According to r2SCAN, tetragonal GeN2Na2 (I4/mmm, #139) (remark: doubtful) has an average electronic part of the relative permittivity of 3.832 and a n∞ (orientational average) of 1.957.